DFT results

With GGA-PBEsol, we obtain for SnNd2LaO (P4/mmm) (+2% biaxial strain in the (001) plane) (remark: doubtful: the cells may be in different spin or electronic states, so their differences needn't come from the stated change) a density of states within about 0.2 eV of the Fermi energy of 3.409 states/eV per atom, a spin polarization P close to the Fermi level of 87.67 %, a maximum local spin moment of 3.292 Bohr magnetons and a ΔE vs. the undeformed cell of 8.662 meV per atom.

Calculations on Pd7Co (Fm-3m) with HSE yield a C44 of 83.39 GPa, a maximum local spin moment of 2.586 Bohr magnetons, a VRH Poisson's ratio of 0.337, a longitudinal wave speed cL in a polycrystal of 4.709 km s⁻¹, a polycrystalline transverse sound velocity of 2.333 km s⁻¹ and a Debye temperature derived from elastic moduli of 317.6 K.

With vdW-DF-cx, we obtain for Pt3CuAl4 (Pmmm) (remark: doubtful: it includes the strain energy of another functional's geometry) a ΔHf of -0.77 eV/atom.

With GGA-PBEsol, we obtain for PbCaTeO6 (P312) a static dielectric constant κ of 11.2.

With SevenNet-l3i5+D3(BJ) (machine-learned potential), we obtain for C4H12Br2CuN20 (P4nc) a lowest zone-center optical phonon frequency (negative if imaginary) of -25.65 1/cm.

With HSE, we obtain for MgAg2SiO4 (I-4) (at 6 GPa) (remark: doubtful) a harmonic mean of the directional hole effective masses of 2.188 m₀.

Calculations on MoAs2 (C2/m) (+2% biaxial strain in the (010) plane) with HSE yield a density of states within about 0.2 eV of the Fermi energy of 0.182 states/eV per atom.

With GGA-PBEsol, we obtain for Fe2NbV3 (P4/mmm) a ΔHf of -0.05 eV/atom.